Computed values

When a Ga-on-Ge substitution in Li₂BaCd₂Ge₂ [R-3m, no. 166] (1 of 8 replaced) is calculated with LDA, the mean density of states in a window of roughly ±0.4 eV centred on E_F is 0.292 states/eV per atom. We ran HSE06 on a neutral Ca antisite on the Ir site in Ca₃Ir₂B [C2/c, no. 15] (supercell of 24 atoms) and found that its mean density of states in a window of roughly ±0.4 eV centred on E_F is 0.399 states/eV per atom. We ran PBEsol on a neutral vacancy on the Zr sublattice in ZrTiSi [P31m, no. 157] (supercell of 27 atoms) and found that its mean density of states in a window of roughly ±0.4 eV centred on E_F is 0.842 states/eV per atom. When MnAl₁₀Au₂ [P1, no. 1] (closely spaced dopants) is calculated with TM, the mean density of states in a window of roughly ±0.4 eV centred on E_F is 0.439 states/eV per atom, the spin polarization near the Fermi level is -22.37 %, the net spin magnetisation per cell is 1.898 μ_B and the largest local magnetic moment (spin contribution) is 1.975 μ_B. We ran HSE03 on a neutral vacancy on the Si sublattice (8-fold site) in Sr₃Si₅ [P31m, no. 157] (supercell of 48 atoms) and found that its mean density of states in a window of roughly ±0.4 eV centred on E_F is 0.265 states/eV per atom. We ran HISS on a neutral vacancy on the W sublattice (next to 4 Ta and 4 W) in Ta₄W₃ [I4/mmm, no. 139] (supercell of 35 atoms) and found that its mean density of states in a window of roughly ±0.4 eV centred on E_F is 0.726 states/eV per atom. We ran rev-vdW-DF2 on H-phase Ti₂AlC and found that its mean density of states in a window of roughly ±0.4 eV centred on E_F is 0.407 states/eV per atom. When a neutral vacancy on the N sublattice (site 1 of 3) in Ti₆N₅ [C2/m, no. 12] (supercell of 33 atoms) is calculated with HSE06, the mean density of states in a window of roughly ±0.4 eV centred on E_F is 0.320 states/eV per atom. When a neutral Zn antisite on the Ir site (next to 4 Cu and 8 Ir) in Ir₂CuZn [P4mm, no. 99] (supercell of 32 atoms) is calculated with PBEsol, the mean density of states in a window of roughly ±0.4 eV centred on E_F is 0.657 states/eV per atom. We ran HISS+SOC on Ti₃Ta₃GeSi₂ [P-62m, no. 189] and found that its mean density of states in a window of roughly ±0.4 eV centred on E_F is 0.508 states/eV per atom. When a neutral vacancy on the Pt sublattice (site 2 of 4) in MoPt₉In₂ [P4/mmm, no. 123] (supercell of 24 atoms) is calculated with HSE06, the mean density of states in a window of roughly ±0.4 eV centred on E_F is 0.431 states/eV per atom. When NbRuNiAl [F-43m, no. 216] is calculated with BEEF-vdW, the mean density of states in a window of roughly ±0.4 eV centred on E_F is 0.958 states/eV per atom. When Ca2PtGe2 [C2/m] is calculated with LDA, the mean density of states in a window of roughly ±0.4 eV centred on E_F is 0.428 states/eV per atom. We ran N12 on HfTi₅Nb₂N₈ [I4/mmm, no. 139] and found that its mean density of states in a window of roughly ±0.4 eV centred on E_F is 0.476 states/eV per atom. When Sn substituting for Al in HfAlC2 [P4/mmm] (1 in 8) is calculated with HSE12s, the mean density of states in a window of roughly ±0.4 eV centred on E_F is 0.437 states/eV per atom. When a neutral Cu vacancy in CaCuIn4 [P21/m] (24-atom cell) is calculated with optB88-vdW, the mean density of states in a window of roughly ±0.4 eV centred on E_F is 0.342 states/eV per atom.